When CdNiSe2 (R3m) (+0.8% biaxial strain in the (0001) plane) is calculated with PET-OMat-S (machine-learned potential), the energy relative to the unstrained cell is 0.793 meV/atom and the mean in-plane stress, positive in tension is 0.660 GPa.
When NaTl-type LiCd is calculated with PBEsol (remark: without LO-TO splitting), the highest zone-center phonon is 334 cm⁻¹.